formula & system & method & remark & result \\
\hline
surface reaction SiH$_{2}$N(C(CH$_{3}$)(NCH$_{3}$))(CH$_{3}$)(ads) → Me-amd(ads) + SiH$_{2}$(ads) on Ru(10-11) & Me-amd: N,N'-dimethylacetamidinate & optB88-vdW//rev-vdW-DF2 & the same calculation in rev-vdW-DF2 missed its lab check & activation barrier relative to the adsorbed reactant 0.59 eV \\
bare CoSi2(111), ending in a Si-Co-Si trilayer & Si atom (in SiH3; bonded to 3 H, and to Co and Si of the surface) of reacted SiH3Cl (split into SiH3 (on Co and Si) and Cl (on Co and Si)), coverage 0.91 per nm² & r²SCAN+rVV10 & other products may be lower & length of the shortest silicon–hydrogen bond 1.49 Å; length of the longest silicon–hydrogen bond 1.69 Å; d(Si–Co_surf) 2.22 Å; Si–Si(surface) bond distance 2.45 Å; perpendicular height above the outermost heavy atom of the adsorbate-free substrate 1.7 Å \\
Si + W system (two neutral atoms in free space) & lowest electronic state found, relative to the separated-atom limit & scalar-relativistic r²SCAN & not checked against measurements; lacks spin-orbit coupling, which matters here & interatomic potential energy U(r) at r = 0.9 Å 185.4 eV; interatomic potential energy U(r) at r = 1 Å 117.6 eV; interatomic potential energy U(r) at r = 1.1 Å 74.34 eV; interatomic potential energy U(r) at r = 1.2 Å 47.50 eV; interatomic potential energy U(r) at r = 1.3 Å 29.86 eV; interatomic potential energy U(r) at r = 1.4 Å 18.29 eV \\
H$_{3}$PO$_{4}$-facilitated water attack on cluster-modeled SiO$_{2}$ (SiF$_{3}$-OSi(OH)$_{3}$) with Si-O bond rupture in an aqueous medium & with 3 extra explicit water molecules and 1 M etchant, via an associative route other than the lowest route identified & LC-ωPBE-D3(BJ)/SMD//B3LYP-D4 & this method missed its lab check; rough, as a constrained structure stands in for a saddle & maximum Gibbs energy rise from the reactants or any minimum to a later transition state at 25 °C 46.7 kJ/mol \\